First-principles data

At the r2SCAN on r2SCAN+rVV10 geometries level, a free-standing (-111) film of 6 cation layers cut from monoclinic (P21/c) ZrO2 (bare, doped with 1 Sr for Zr and 1 O vacancy per 44 Å² cell, dopants in the middle layers) (remark: not checked against measurements) shows a solution energy relative to rock-salt SrO and monoclinic ZrO₂ of 1.479 eV per Sr and an absolute difference in vacuum-level step between the doped and undoped films of 0.03 eV.

According to one-shot HSE06 on r2SCAN+rVV10 orbitals and geometries, a T-phase (P42/nmc) Hf₀.₅Zr₀.₅O₂ (101) film with 6 layers of metal ions and vacuum on both sides (indexed on a 3.6 × 3.6 × 5.2 Å cell, Hf and Zr in alternate planes, bare, doped with 1 Sr for Hf and 1 O vacancy per 45 Å² cell, dopants in the outermost cation layer) (remark: not checked against measurements; the doped film is only metastable) has a solution energy relative to rock-salt SrO and monoclinic HfO₂ of -2.134 eV per Sr.